Calculated properties

At the r2SCAN level, Cu27Se16 [Pmm2] shows a mean atomic volume of 16.9 Å³/atom. At the r2SCAN level, Cu2Ta4O11 [P-1] shows a mean atomic volume of 12.4 Å³/atom. According to r2SCAN+rVV10, ordered Mg0.4Cd0.6Te0.2Se0.8 [I-4m2] has a mean atomic volume of 28.8 Å³/atom. At the r2SCAN level, Cu6PtO8 [C2/m] shows a mean atomic volume of 11.2 Å³/atom. According to r2SCAN+rVV10, RbPbCl3 [Pnma] has a mean atomic volume of 32.4 Å³/atom. At the r2SCAN level, ordered CuI0.5Br1.5 [Imm2] shows a mean atomic volume of 31.0 Å³/atom. According to r2SCAN, NbGaAlGe [I-4m2] has a mean atomic volume of 15.9 Å³/atom. At the r2SCAN+rVV10 level, CuCdBeAlTe4 [I-4] shows a mean atomic volume of 27.4 Å³/atom. According to HSE06, AgCuZnGeS4 [I-4] has a mean atomic volume of 20.3 Å³/atom. At the r2SCAN level, ZrGaGe2 [Cmcm] shows a mean atomic volume of 18.3 Å³/atom. According to r2SCAN, TlCu2Se2 [I4/mmm] has a mean atomic volume of 21.3 Å³/atom. According to HSE06, NaB3CN2 [Cmcm] has a mean atomic volume of 11.3 Å³/atom. According to r2SCAN, Pb3Ru3O10 [I-4m2] has a mean atomic volume of 12.8 Å³/atom. At the r2SCAN level, ordered In0.2Ga0.8N [P3m1] shows a mean atomic volume of 12.2 Å³/atom. According to PBEsol, pyrochlore TlNbO3 has a mean atomic volume of 15.0 Å³/atom. According to HSE06, TiV4MoO9 [P3] has a mean atomic volume of 10.3 Å³/atom.